DFT results

At the r2SCAN shifted to the HSE06 gap level, LiSrB9O15 in R3c shows a zero-frequency electronic refractive index of 1.54, an electronic contribution to the dielectric constant of 2.36, a refractive index at a wavelength of 589 nm of 1.55, a long-wavelength Δn of 0.016, a Δn at 589 nm of 0.016 and an Abbe number of 85.

According to r2SCAN shifted to the HSE06 gap, Sr2SnO4 (strontium tin oxide) in Cmce has a zero-frequency electronic refractive index of 1.86, an electronic contribution to the dielectric constant of 3.44, a refractive index at a wavelength of 589 nm of 1.89, a long-wavelength Δn of 0.032, a Δn at 589 nm of 0.034 and an Abbe number of 41.